Computed values

We ran r²SCAN on a substitutional vanadium impurity at the palladium site (11-fold site) in Pd2Ge in No. 157 (1 in 18) and found that its substitution energy is 0.82 eV. When P substituting for Se in a sheet of PtTa2S4Se2 (1 in 10) is calculated with r²SCAN, the substitution energy is 1.24 eV. We ran vdW-DF3-opt1 on the Br_F defect in RbH2OF in No. 62 (1 in 8) (remark: doubtful: it includes the strain energy of another functional's geometry) and found that its substitution energy is 2.59 eV. We ran SOGGA11 on the Bi_Sb defect in ordered CaAuP0.5Sb0.5 in No. 156 (1 in 9) (remark: doubtful: it includes the strain energy of another functional's geometry) and found that its substitution energy is 0.59 eV. When N substituting for S in Pd3In2S2 in R-3m (1 in 8) is calculated with PBEsol, the substitution energy is 2.34 eV. When Ge substituting for N in Zr2N2Se in P63/mmc (1 in 16) is calculated with r2SCAN+D3(BJ)-ATM, the substitution energy is 6.76 eV. When the Zn_Ga defect in LaPd2Ga in No. 166 (1 in 8) is calculated with MACE-MPA-0 (machine-learned potential), the substitution energy is 0.34 eV. We ran PET-OMat-S (machine-learned potential) on Sb substituting for Se (5-fold site) in MnSe in Amm2 (1 in 12) and found that its substitution energy is 1.26 eV. We ran PET-OMat-S (machine-learned potential) on the P_N defect (3-fold site) in Hf3N2O3 in No. 36 (1 in 8) and found that its substitution energy is 2.75 eV. When the Zr_U defect in UReB3 in No. 194 (1 in 12) is calculated with PET-OMat-S (machine-learned potential), the substitution energy is -0.12 eV. When Zr substituting for Ba in Ba4BiSe2 in I41/amd (1 in 16) is calculated with WC (remark: doubtful: it includes the strain energy of another functional's geometry), the substitution energy is 3.18 eV. We ran r2SCAN+SOC on the Mo_V defect in A15 V3Ni (1 in 24) (remark: doubtful: it includes the strain energy of another functional's geometry) and found that its substitution energy is 0.36 eV. We ran vdW-DF2 on Sb substituting for Te in Pb2SeTe in Pmmn (1 in 8) (remark: doubtful: it includes the strain energy of another functional's geometry) and found that its substitution energy is 1.45 eV. We ran HSE06 on Zr substituting for V in VCo3 in Pm-3m (1 in 8) and found that its substitution energy is -0.02 eV. When the In_Sc defect in ScZrS in No. 129 (1 in 8) is calculated with r²SCAN, the substitution energy is 2.27 eV. When the Pd_Al defect in wurtzite AlN (1 in 36) is calculated with PBEsol, the substitution energy is 7.13 eV. When the Ca_Zn defect in InGaZnO4 in No. 160 (1 in 4) is calculated with r²SCAN, the substitution energy is -2.69 eV. We ran r2SCAN+SOC on Sn substituting for Zn in LaAgZn2 in Fm-3m (1 in 16) (remark: doubtful: it includes the strain energy of another functional's geometry) and found that its substitution energy is -0.32 eV. When the Ga_Al defect in Pt3Al in No. 140 (1 in 8) is calculated with PET-OMat-S (machine-learned potential), the substitution energy is 1.01 eV. We ran LDA on the Br_S defect in a sheet of YSI (1 in 12) (remark: doubtful: it includes the strain energy of another functional's geometry) and found that its substitution energy is 1.11 eV. We ran PBEsol on Sn substituting for Bi in Pt9In2Bi in P4/mmm (1 in 4) and found that its substitution energy is -1.47 eV. We ran HSE06 on the O_N defect in CrNbCN in No. 123 (1 in 8) (remark: doubtful: it includes the strain energy of another functional's geometry) and found that its substitution energy is -1.93 eV. We ran LDA on the Au_Zn defect in Ti2ZnSb3 in No. 115 (1 in 4) (remark: doubtful: it includes the strain energy of another functional's geometry) and found that its substitution energy is 0.10 eV. We ran rVV10 on the As_S defect (site 3 of 4) in Hf3PtS8 in No. 12 (1 in 24) and found that its substitution energy is 2.22 eV.